Formula & Case & Method & Remark & Adsorption energy E$_{ads}$ prior to reaction, with negative values for exothermic adsorption [eV] & Reaction energy ΔE$_r$ from the isolated reactants to the product [eV] \\
\hline
Si(100)(2×1)-H, one H atop each dimer atom & etch step F2(g) → F (on a further Si and a further Si) + F (on the site's own Si), with the surface's Si-Si parted (the first reaction of F2 near the Si-Si dimer bond of (*Ge)(*Si)(*SiH)SiH; Ge in place of one of the site's Si neighbours), 1.18 nm² cell & r²SCAN+rVV10 & not checked against measurements & -0.07 & -5.98 \\